Calculated properties

PBEsol run on ordered Cd0.25Zn0.75S0.75Se0.25 [P3m1] finished: static dielectric constant = 9.6
PBE run on YLuO3 [P3m1], +3% biaxial strain in the (0001) plane finished: static dielectric constant = 25.9
PBE run on tetragonal PbTiO3 [P4mm], on the lattice of BaTiO3 finished: static dielectric constant = 146.5 [observed: unstrained PbTiO3 (perovskite, P4mm): static permittivity 200 (approximate value)]
r²SCAN run on CsGaF4 [I-4m2] finished: static dielectric constant = 5.5
PBEsol run on rock-salt CsCl [Fm-3m], +2% uniaxial strain along [110] finished: static dielectric constant = 6.2 [observed: unstrained CsCl (Pm-3m): static permittivity 6.95]
PBE run on SrC2-II [C2/c], -3% uniaxial strain along [001], other dimensions held finished: static dielectric constant = 9.0
PBE run on zinc-blende CdS, +3% biaxial strain in the (001) plane (remark: doubtful) finished: static dielectric constant = 10.7 [observed: unstrained CdS (hexagonal, P63mc): static permittivity 8.9 (single crystal)]
PBE+D3(BJ) run on SrHgPBr [Pmm2], +1% uniaxial strain along [010] (remark: doubtful) finished: static dielectric constant = 13.0
PBEsol run on beta-BeO, +2% biaxial strain in the (001) plane, other dimensions held finished: static dielectric constant = 7.3 [observed: unstrained BeO (P63mc): static permittivity 6.5 (ceramic, at 1 MHz)]
LDA run on Al3BP4 [P-43m] (remark: doubtful) finished: static dielectric constant = 11.3
PBEsol run on ordered Hf0.5Zr0.5O2 [Pmmn], -2% biaxial strain in the (001) plane finished: static dielectric constant = 36.9 [observed: Hf0.5Zr0.5O2 (alloy, mixed orthorhombic/tetragonal): static permittivity 36 (298 K, 10 nm ALD film, oxygen-rich (10 s ozone dose), 1 kHz, zero bias, small-signal capacitance)]
PBE+D3(BJ) run on ordered WSe0.5Te1.5 [P3m1], -0.8% biaxial strain in the (0001) plane (remark: doubtful) finished: static dielectric constant = 17.0